Simulation summary

We ran RPBE on rescaled r2SCAN geometries on a S interstitial in Al₃Ru₂ (I4/mmm) (p(S₂) = 1 bar, compound formation neglected) (remark: not checked against measurements) and found that its log10 of the solubility in S atoms per host atom (100 °C) is -29.8, its log10 of the solubility in S atoms per host atom (400 °C) is -19.1 and its log10 of the solubility in S atoms per host atom (800 °C) is -14.0.
We ran LC-ωPBE on a near-interface Ga dangling bond backed by three N, SiO₂ on the polar faces of Al₀.₂₅Ga₀.₇₅N (0.6 Å into the Al0.25Ga0.75N from interface 1, the metal face, (0001), of Al0.25Ga0.75N against SiO2, total charge 0, reaction: Ga• + H2O → Ga-OH + H) (remark: one path at one site in one model; the released atom ends up bonded, not free; the end is hardly a minimum; the products have a lower arrangement; not checked against measurements) and found that its reverse barrier is 0.00 eV and its reaction energy (final less initial state) is 1.91 eV.
We ran harmonic transition-state theory on rev-vdW-DF2 on the reaction Ni(tmeda)(C2H5)Cl* → Ni(tmeda)(C2H4)Cl* + H* on Al-terminated NiAl(100) (tmeda: tetramethylethylenediamine) (remark: this method missed its lab check on barriers; a bond is so stretched that an adsorbate may be little more than its pieces; the path may rise further; only an estimate, as no saddle converged) and found that its log10 of the backward rate constant in s⁻¹ (300 °C, per site at unit coverages) is 2.4.
When the gas-phase oxidative addition Rh(hfac)(CO) + Si₂H₆ → Rh(SiH₃)₂(hfac)(CO) (hfac: hexafluoroacetylacetonate) is calculated with ωB97X-D3(BJ) (remark: the bond is only partly broken in the product), the Si-Si distance (broken bond, in the product) is 2.82 Å, the Si-Si Mayer bond order (broken bond, in the product) is 0.20, the Rh-Si distance (new bond in the product) is 2.31 Å and the Hirshfeld charge on the Rh in the product is 0.26 e.
When H loss from adsorbed NH₃ to give NH₂* and H* on Ru(10-15) after preadsorption of 1.8 C5H5 per nm² (slab area 1.69 × 10⁻¹⁴ cm² per cell) is calculated with harmonic transition-state theory on rev-vdW-DF2 (remark: this method missed its lab check on clean surfaces' barriers), the log10 of the forward rate constant in s⁻¹ (200 °C) is 5.8, the log10 of the forward rate constant in s⁻¹ (300 °C) is 7.0, the log10 of the forward rate constant in s⁻¹ (400 °C) is 7.9 and the log10 of the backward rate constant in s⁻¹ (300 °C, per site at unit coverages) is 0.2.
When a Cl atom occupying a C lattice site next to a Mg atom occupying a Si lattice site in 4H-carborundum (most stable configuration of each charge state) is calculated with HSE06 (remark: not checked against measurements), the lowest principal value of the elastic dipole (positive if it expands the crystal) (charge 0) is 19.5 eV, the middle principal value of the elastic dipole (positive if it expands the crystal) (charge 0) is 25.2 eV and the highest principal value of the elastic dipole (positive if it expands the crystal) (charge 0) is 28.3 eV.
When a C atom occupying an O lattice site next to a C atom occupying an O lattice site in monoclinic gallia (charge +1, spin 1/2, on the O site with 3 Ga at a mean 1.91 Å and the O site with 3 Ga at a mean 1.91 Å, about Ci symmetry, nucleus: O with 4 Ga at 1.87 to 2.05 Å, 2.8 Å from the atom with the most spin, mean of 2 alike) is calculated with r2SCAN on HSE06 geometries (remark: in a test radical the isotropic part was over 25% off the all-electron value), the isotropic ¹⁷O hyperfine coupling a is -2.15 MHz and the axial ¹⁷O hyperfine coupling b (A∥ = a + 2b) is -5.59 MHz.
When the band of the symmetric C-H stretch of CH2 bonded to two C (one mode per cell) at the reacting site after the step O-H* + Ru(EtCp)(dmpd) → O-Ru(EtCp)* + Hdmpd (dmpd = 2,4-dimethylpentadienyl) on hydroxylated (-111) face of monoclinic-phase HfO₂ with singly coordinated OH at 2.3 nm⁻² and bridging OH at 2.3 nm⁻² (computational cell 1.3 nm² in area) is calculated with rev-vdW-DF2 (remark: not checked against measurements; the product may have lower forms), the infrared intensity (per cell, field normal to the surface) is 18 km/mol.
We ran HISS on Cd on Ga's site next to a vacancy of Ga in wurtzite GaN (P63mc) (net spin 2 μB at charge -2 and 1 μB at charge -3) (remark: the pair isn't bound at some charges; such values missed their lab check) and found that its relaxation energy (charge -2, from the geometry of charge -3) is 0.69 eV, its Huang Rhys factor (charge -2, from the geometry of charge -3) is 16, its effective phonon energy (charge -2, along the -2/-3 configuration coordinate) is 38 meV, its relaxation energy (charge -3, from the geometry of charge -2) is 0.74 eV, its Huang Rhys factor (charge -3, from the geometry of charge -2) is 16 and its effective phonon energy (charge -3, along the -2/-3 configuration coordinate) is 41 meV.
When Fᵢ diffusion in zirconium (P6₃/mmc) (direction of maximum diffusivity, only weakly anisotropic, in 1 bar F₂, extrapolated from the dilute limit ignoring compound formation) is calculated with PBEsol + harmonic transition-state theory on rescaled r2SCAN geometries and vibrations (remark: not checked against measurements; beyond the dilute limit, so only a formal value), the log10 of the permeability in atoms/(m s) (100 °C) is 52.3, the log10 of the permeability in atoms/(m s) (400 °C) is 37.1 and the log10 of the permeability in atoms/(m s) (800 °C) is 30.1.
We ran a mean-field microkinetic model on r2SCAN+rVV10//rev-vdW-DF2 (worse than guessing on published processes) on the CpMo(CO)2(allyl)/O₃ thermal ALD process for Mo on Mo(321) (doses: 10 Pa for 2 s then 100 Pa for 10 s, with 5 s purges) (remark: this model missed its lab check; the growth of metal is probably false, as such processes give oxides; every site acts as a step edge in the model; the precursor already loosens a ligand as it lands; the model has no sink for the precursor's carbon, so any that stays limits growth; saturation is unsure, as dense layers rebuild the surface; self-limited growth) and found that its net Mo growth per cycle (400 °C) is 3.0 atoms/nm².
When a Te atom occupying an As lattice site next to a Zn atom occupying a Ga lattice site in cubic gallium monoarsenide (charge 0, atom: Te with 3 Ga at 2.65 Å and 1 Zn at 2.68 Å, part of the defect) is calculated with r²SCAN, the Bader charge of Te (ground state) is -0.50 e.